Computed values

MS1 run on tetragonal BaSrLa2Ti4O12 (space group No. 139) (remark: doubtful: it includes the strain energy of another functional's geometry) finished: energy of mixing from BaLaTi2O6 and SrLaTi2O6 in the P4/mmm structure = 1.374 meV/atom